Simulation summary

Task: estimate the r2SCAN meta-GGA result for interstitial N in monoclinic ZrO2 in P21/c (charge +3, C1 symmetry, atom: the defect's N, with 2 O and 2 Zr as neighbours).
Answer: largest wavenumber from the one-atom partial Hessian (rest of the lattice frozen) 1028 cm-1, single-atom vibrational frequency along the axis of intermediate stiffness with all other atoms frozen 981 cm-1 and ν̃_E (softest axis, all other atoms fixed) 453 cm-1

Q: What does r2SCAN meta-GGA give for Sc on Si's site next to interstitial H in 4H-SiC in P63mc (4H polytype, charge 0, Cs symmetry, atom: the defect's H, with 1 C as neighbours)?
A: The largest wavenumber from the one-atom partial Hessian (rest of the lattice frozen) is 3025 cm-1, the single-atom vibrational frequency along the axis of intermediate stiffness with all other atoms frozen is 992 cm-1 and the ν̃_E (softest axis, all other atoms fixed) is 941 cm-1.

Task: estimate the RPBE at r2SCAN's lattice result for a N atom occupying an O lattice site in monoclinic HfO$_2$ in P2$_1$/c, No. 14 (charge -1, at a 4-fold site of O, C1 symmetry, atom: the defect's N, with 4 Hf and 2 O as neighbours).
Answer: largest wavenumber from the one-atom partial Hessian (rest of the lattice frozen) 680 cm-1

Task: estimate the r2SCAN meta-GGA result for N on O's site next to a vacancy of O in Si2N2O in Cmc21 (charge -1, Cs symmetry, atom: the defect's N, with 2 Si as neighbours) (remark: the structure may be metastable in r2SCAN).
Answer: largest wavenumber from the one-atom partial Hessian (rest of the lattice frozen) 1163 cm-1, single-atom vibrational frequency along the axis of intermediate stiffness with all other atoms frozen 484 cm-1 and ν̃_E (softest axis, all other atoms fixed) 306 cm-1

Q: What does r2SCAN meta-GGA give for interstitial Li next to interstitial O in diamond cubic Si in Fd-3m (charge +1, Cs symmetry, atom: the defect's O, with 2 Si and 1 Li as neighbours)?
A: The largest wavenumber from the one-atom partial Hessian (rest of the lattice frozen) is 940 cm-1, the single-atom vibrational frequency along the axis of intermediate stiffness with all other atoms frozen is 346 cm-1 and the ν̃_E (softest axis, all other atoms fixed) is 163 cm-1.

Task: estimate the RPBE at r2SCAN's lattice result for an O interstitial next to a Zr atom occupying a Si lattice site in quartz (SiO$_2$) in P3$_2$21, No. 154 (charge 0, C1 symmetry, atom: the defect's O, with 1 O and 1 Zr as neighbours).
Answer: largest wavenumber from the one-atom partial Hessian (rest of the lattice frozen) 592 cm-1

Task: estimate the HSE06 at r2SCAN's lattice result for a C atom occupying a N lattice site in beta-Si$_3$N$_4$ (charge 0, C3h symmetry, atom: the defect's C, with 3 Si as neighbours).
Answer: largest wavenumber from the one-atom partial Hessian (rest of the lattice frozen) 908 cm-1

Q: What does r2SCAN meta-GGA give for Ga on Ge's site next to interstitial H in rutile GeO2 in P42/mnm (charge 0, C1 symmetry, atom: the defect's H, with 1 O as neighbours)?
A: The largest wavenumber from the one-atom partial Hessian (rest of the lattice frozen) is 3285 cm-1, the single-atom vibrational frequency along the axis of intermediate stiffness with all other atoms frozen is 1253 cm-1 and the ν̃_E (softest axis, all other atoms fixed) is 818 cm-1.

Task: estimate the r2SCAN meta-GGA result for C on O's site next to Ti on Ga's site in beta-Ga2O3 in C2/m (charge -1, at a 4-fold site of O and a 6-fold site of Ga, C1 symmetry, atom: the defect's C, with 3 Ga and 1 Ti as neighbours).
Answer: largest wavenumber from the one-atom partial Hessian (rest of the lattice frozen) 886 cm-1, single-atom vibrational frequency along the axis of intermediate stiffness with all other atoms frozen 671 cm-1 and ν̃_E (softest axis, all other atoms fixed) 599 cm-1

Q: What does r2SCAN meta-GGA give for Al on Y's site next to Si on Y's site in cubic Y2O3 in Ia-3 (charge -1, C1 symmetry, atom: the defect's Al, with 4 O as neighbours) (remark: the structure may be metastable in r2SCAN)?
A: The largest wavenumber from the one-atom partial Hessian (rest of the lattice frozen) is 487 cm-1, the single-atom vibrational frequency along the axis of intermediate stiffness with all other atoms frozen is 445 cm-1 and the ν̃_E (softest axis, all other atoms fixed) is 410 cm-1.

Q: What does HSE06 at r2SCAN's lattice give for a Si-on-Hf antisite in hafnon (HfSiO$_4$) (charge -2, C1 symmetry, atom: the defect's Si, with 3 O as neighbours)?
A: The largest wavenumber from the one-atom partial Hessian (rest of the lattice frozen) is 317 cm-1.

Q: What does r2SCAN meta-GGA give for interstitial H next to interstitial H in α-Al$_2$O$_3$ in R$\bar{3}$c, No. 167 (charge +2, C1 symmetry, atom: one of the defect's two H, with 1 O as neighbours)?
A: The largest wavenumber from the one-atom partial Hessian (rest of the lattice frozen) is 3120 cm-1, the single-atom vibrational frequency along the axis of intermediate stiffness with all other atoms frozen is 1245 cm-1 and the ν̃_E (softest axis, all other atoms fixed) is 983 cm-1.

Q: What does r2SCAN meta-GGA give for interstitial H next to interstitial O in HfZrO4 in Pc (polar orthorhombic phase, Hf and Zr in alternate (001) planes, charge -3, C1 symmetry, atom: the defect's O, with 2 Zr, 1 Hf, 4 O and 1 H as neighbours)?
A: The largest wavenumber from the one-atom partial Hessian (rest of the lattice frozen) is 654 cm-1, the single-atom vibrational frequency along the axis of intermediate stiffness with all other atoms frozen is 575 cm-1 and the ν̃_E (softest axis, all other atoms fixed) is 454 cm-1.

Task: estimate the PBEsol at r2SCAN's lattice result for O at a substitutional site next to N at a substitutional site in diamond (C) (charge +1, C3v symmetry, atom: the defect's N, with 3 C as neighbours).
Answer: largest wavenumber from the one-atom partial Hessian (rest of the lattice frozen) 975 cm-1

Task: estimate the r2SCAN meta-GGA result for a Zn-on-Ga antisite next to a N atom occupying an O lattice site in InGaZnO$_4$ in P2/m, No. 10 (Ga and Zn ordered in rows, charge +3, C1 symmetry, atom: the defect's N, with 2 O and 1 In as neighbours).
Answer: largest wavenumber from the one-atom partial Hessian (rest of the lattice frozen) 902 cm-1, single-atom vibrational frequency along the axis of intermediate stiffness with all other atoms frozen 727 cm-1 and ν̃_E (softest axis, all other atoms fixed) 341 cm-1

Task: estimate the r2SCAN meta-GGA result for interstitial H next to an O atom occupying a N lattice site in wurtzite AlN (charge 0, Cs symmetry, atom: the defect's H, with 3 Al as neighbours).
Answer: largest wavenumber from the one-atom partial Hessian (rest of the lattice frozen) 1931 cm-1, single-atom vibrational frequency along the axis of intermediate stiffness with all other atoms frozen 1501 cm-1 and ν̃_E (softest axis, all other atoms fixed) 1261 cm-1

Q: What does r2SCAN meta-GGA give for a vacant O site next to a N atom occupying an O lattice site in bixbyite In$_2$O$_3$ (charge +1, C1 symmetry, atom: the defect's N, with 4 In as neighbours)?
A: The largest wavenumber from the one-atom partial Hessian (rest of the lattice frozen) is 644 cm-1, the single-atom vibrational frequency along the axis of intermediate stiffness with all other atoms frozen is 542 cm-1 and the ν̃_E (softest axis, all other atoms fixed) is 444 cm-1.